According to PBEsol0, a neutral Cl vacancy in Ba3In2O5Cl2 (I4/mmm) (24-atom cell) (remark: doubtful) has a net spin magnetisation per cell of 0.500 μB and a maximum spin magnetic moment on a single atom of 0.035 μB.

According to r²SCAN, TiNb5Co4Ni2 (Imm2) (remark: doubtful: the cell and its end members may not have kept one structure) has a ΔE$_{mix}$ vs. Immm TiNb$_5$Co$_6$ and Immm TiNb$_5$Ni$_6$ of 5.692 meV/atom.

According to LDA, Ir substituting for Pt in RhPtCuAl (F-43m) (1 in 8) has a density of states N(E) averaged over approximately E$_F$ ± 0.4 eV of 0.529 states/eV per atom.

According to GGA-PBEsol, the (11-20) surface of Al2B2P3As (P3m1) (8.8 Å film) has a surface energy γ of 0.37 J m-2.

According to HSE06, Na$_2$TaNbSe$_3$Te (Cm, #8) (remark: doubtful: it includes the strain energy of another functional's geometry) has a ΔE$_{mix}$ vs. P3m1 Na$_2$Nb$_2$Se$_3$Te and P3m1 Na$_2$Ta$_2$Se$_3$Te of -1.709 meV/atom.

At the GGA-PBEsol level, a Rh$_{Si}$ center in β1-Ni$_3$Si (site fraction 1/8) shows a density of states N(E) averaged over approximately E$_F$ ± 0.4 eV of 0.944 states/eV per atom.

At the r²SCAN level, L12 UAl$_3$ (remark: not the ground state) shows a net magnetization of 0.67 μB/atom.

According to r²SCAN, a neutral Zn-on-Cd antisite in MgCdZn2O4 (I-42m) (32-atom cell, from the pure elements) has an E$_{form}$ of -0.89 eV.

At the GGA-PBEsol level, the (101) surface of Ti4Fe (I4/m) (11.0 Å film) shows a surface energy γ of 2.37 J m-2.

According to PBEsol+DMFT, a Sb$_{Mn}$ center in tau-MnAl (site fraction 1/16) has a largest screened d-shell local moment in the paramagnetic phase of 2.884 μB and a max. d-shell μ$_{inst}$ of 3.188 μB.

According to rev-vdW-DF2, Hf4ZnInC2 (P-6m2) has a density of states N(E) averaged over approximately E$_F$ ± 0.4 eV of 0.486 states/eV per atom.

According to HSE06, MgCuAgI$_4$ (I-4, #82) has a Θ$_D$ (elastic) of 122.0 K.

At the vdW-DF2 level, the (100) surface plane of VFePtPd (I-4m2, #119) (7.5 Å thick film) (remark: doubtful: it includes the strain energy of another functional's geometry) shows a surface energy γ of 1.97 J m-2.

At the r²SCAN level, a Bi$_{Mn}$ center in full-Heusler MnCo$_2$Al (site fraction 1/8) shows an a of 5.731 Å, an average distance from the dopant site to its 8 nearest neighbors of 2.544 Å and a relative variation of the volume per atom of 3.777 %.

At the HSE06 level, a Ti$_{Sc}$ center in ScZrRh$_2$ (P4/mmm, #123) (site fraction 1/8) shows a density of states N(E) averaged over approximately E$_F$ ± 0.4 eV of 0.588 states/eV per atom.

According to HSE06, Zn substituting for Mg (site 1 of 2) in SrMg2Rh (R3m) (1 in 16) has a substitution energy of -0.29 eV.

According to r²SCAN, a neutral Cu$_{i}$ center in Mg$_2$Cd$_2$Se$_3$Te (R3m, #160) (periodic cell with 32 atoms) has a max. displacement of host atoms of 0.208 Å.

At the GAM level, Hf5ZrRu6 (Cmmm) (remark: doubtful: it includes the strain energy of another functional's geometry) shows a heat of formation of -0.73 eV per atom.

At the TM level, the (101) surface plane of Y$_2$Rh$_2$Au (P4/mbm, #127) (10.1 Å thick film) shows a workfunction of 3.33 eV.

At the HSE06 level, the (11-20) surface of Mg2Zn3Se2Te3 (R3m) (6.4 Å film) shows an average nearest-neighbor distance ⟨d$_{NN}$⟩ of 2.550 Å, a distance between the top and bottom atomic planes of the slab of 4.980 Å and a shortest interatomic distance d$_{min}$ of 2.415 Å.

According to r²SCAN, NiPt (Pmc2$_1$, #26) has an a of 3.775 Å, a lattice parameter b of 7.944 Å and a unit-cell parameter c of 5.284 Å.

According to HSE06, a neutral Cu vacancy (site 1 of 2) in Cu3Sn (I4/mmm) (32-atom cell) has a density of states N(E) averaged over approximately E$_F$ ± 0.4 eV of 0.198 states/eV per atom.

According to HSE06, a S$_{Cl}$ center (site 2 of 2) in Rb$_4$AuICl$_2$ (P2/m, #10) (site fraction 1/8) has an a of 8.560 Å, a lattice parameter b of 4.938 Å, a unit-cell parameter c of 8.562 Å, an average distance from the dopant site to its 6 nearest neighbors of 3.471 Å and a relative variation of the volume per atom of 0.541 %.

According to HSE06, the (100) surface plane of SrSnS$_2$ (Pmn2$_1$, #31) (8.3 Å thick film) (remark: doubtful: it includes the strain energy of another functional's geometry) has a surface energy γ of 0.33 J m-2.

At the r²SCAN level, the (100) surface plane of TiTaCu (P4/nmm, #129) (4.8 Å thick film) shows an average nearest-neighbor distance ⟨d$_{NN}$⟩ of 2.604 Å, a distance between the top and bottom atomic planes of the slab of 2.924 Å and a shortest interatomic distance d$_{min}$ of 2.512 Å.

At the HSE06 level, VMoSi$_4$ (Cmme, #67) shows a density of states N(E) averaged over approximately E$_F$ ± 0.4 eV of 0.257 states/eV per atom and a highest zone-center phonon frequency of the computed cell of 440.3 1/cm.

According to r²SCAN, a neutral Ru$_{Si}$ center in Ru$_2$Si (C2/m, #12) (periodic cell with 36 atoms) has a mean outward NN displacement Δr around the defect of 0.013 Å and a max. displacement of host atoms of 0.149 Å.

At the PET-OMat-S (machine-learned potential) level, RuCoCu2 (P4/mmm) shows a mean atomic volume of 12.3 Å3/atom.

At the rev-vdW-DF2 level, a Sn$_{Sb}$ center (site 2 of 2) in Ga$_2$PSb (P3m1, #156) (site fraction 1/8) (remark: doubtful: it includes the strain energy of another functional's geometry) shows a substitution energy of 0.42 eV.

According to HSE06, the (010) surface of BaAgBiTe3 (P21/m) (6.8 Å film) has an ionization potential of 4.84 eV.

At the LDA level, CaZn$_2$AlSn (F222, #22) (remark: doubtful) shows a density of states N(E) averaged over approximately E$_F$ ± 0.4 eV of 0.253 states/eV per atom.

According to HSE06, Ni6ZnGa8 (R-3) has a computed VBM–CBM gap of 0.00 eV.